Simulation summary

According to PBE, the Heusler SnCo2Ti (110) surface (8.5 Å slab) has a net magnetic moment of 0.2 μB per atom.
At the WC level, the beta-Co (111) surface (14.0 Å slab) shows a net magnetic moment of 1.6 μB per atom.
According to r²SCAN, the orthorhombic CrYO3 (100) surface (11.2 Å slab) (remark: not the ground state) has a net magnetic moment of 0.6 μB per atom.
According to PBEsol, the hexagonal close-packed Ni (10-10) surface (8.5 Å slab) has a net magnetic moment of 0.7 μB per atom.
According to PBE, the Ni9PtFe2 (0001) surface (P-3m1, #164) (6.2 Å slab) has a net magnetic moment of 1.1 μB per atom.
According to LDA (VWN), the B2 PdMn (110) surface (4.3 Å slab) (remark: not the ground state) has a net magnetic moment of 2.3 μB per atom.
According to RPBE, the Co2SrAs2 (101) surface (I4/mmm, #139) (3.8 Å slab) has a net magnetic moment of 0.4 μB per atom.
At the WC level, the Fe2As (100) surface (P4/nmm, #129) (5.4 Å slab) shows a net magnetic moment of 1.5 μB per atom.
At the PBE level, the (010) surface of Na2CuO2 (Immm) (9.1 Å film) (remark: doubtful) shows a net magnetic moment of 0.2 μB per atom.
According to HSE03, the ZnMn2S3 (001) surface (Immm, #71) (16.0 Å slab) (remark: not the ground state) has a net magnetic moment of 1.7 μB per atom.
At the PBEsol level, the NiFeB (110) surface (Fmmm, #69) (7.1 Å slab) shows a net magnetic moment of 0.7 μB per atom.
At the PBEsol level, the VZrSe4 (010) surface (Pc, #7) (6.3 Å slab) shows a net magnetic moment of 0.2 μB per atom.